First-principles data

* MnPd14Ag (space group P4/mmm), neutral Pd vacancy (site 2 of 5), 32-atom cell: HISS total magnetization of the cell 18.58 Bohr magnetons, maximum atom-resolved spin moment 4.542 Bohr magnetons
* CuYSTe(100) surface (space group P2_1/c, monoclinic), 12.4 Å film: MS1 calculated bandgap 0.8 eV
* Bi2OS2 (space group C2/m, monoclinic), two-dimensional (2D) nanosheet, 1 layer: r²SCAN+rVV10 (remark: doubtful: it includes the strain energy of another functional's geometry) ΔEf -0.7 eV per atom
* T′-La2CuO4 (space group I4/mmm), Cl substituting for O (4-fold site), 1 in 20: MACE-MPA-0 (machine-learned potential) substitutional energy 1.8 eV
* SnAu4Y (space group P4/mmm, tetragonal): r²SCAN ΔEf -0.5 eV per atom
* Sn5Ge3Si4 (space group Pm): LDA DOS within ~0.4 eV of EF 0.104 states/eV per atom
* AlCoNb(100) surface (space group Pnma, orthorhombic), 12.1 Å film: r²SCAN+rVV10 calculated bandgap 0.0 eV
* WZn2MnO6 (space group R3, rhombohedral): PBEsol+DMFT (remark: not the ground state) long-time d-shell moment in the paramagnet (maximum over sites) 4.812 Bohr magnetons, max. d-shell μ_inst 4.831 Bohr magnetons
* Ga3Y4Mg (space group P4/mmm, tetragonal), neutral vacancy on the Ga sublattice (site 2 of 3), 32-atom cell: r²SCAN+D3(BJ) DOS within ~0.4 eV of EF 0.625 states/eV per atom
* Pt2CuZn (space group I4/mmm), (100) surface, 9.9 Å film: LDA (VWN) DOS within ~0.2 eV of EF 0.359 states/eV per atom
* K2SBr3Cl3 (space group Fmm2, orthorhombic): WC ΔEf -1.0 eV per atom
* Mo5Ta3 (space group I4/mmm, tetragonal): SevenNet-0 (machine-learned potential) lowest Γ-point phonon frequency excluding acoustic modes (imaginary reported as negative) 75.62 1/cm